Calculated properties

WC-type VC (11-20) surface, 5.6 Å film | DFT (PBEsol) | average nearest-neighbor distance ⟨dNN⟩ 1.952 Å | slab thickness d between the centres of the outermost atoms 3.972 Å | minimum atomic pair distance r_min 1.885 Å
SiGeC2O8 in P1 | DFT (PBE) (remark: doubtful) | average nearest-neighbor distance around Si (CN = 4) 1.657 Å | average nearest-neighbor distance around Ge (CN = 4) 1.791 Å
cubic GaSb (1 1 0) surface, 13.0 Å film | DFT-LDA | E_vac − E_VBM 4.7 eV [lab value: ionisation energy = 4.76 eV (single crystal, (110) face, photoelectric threshold)]
L10 NiFe in P4/mmm, (110) surface, 5.3 Å film | DFT (PBEsol) | vacuum work function 4.8 eV